Computed values

Crystal & Space group & Case & Functional & Result \\
\hline
MgCo₂ & No. 227 & ↑↑↓↓ spin order & LDA & magnetization M 0.0 μB/atom \\
C30H18 & P21/c & at 4 GPa & HSE06+D3 & computed band gap Eg 2.9 eV \\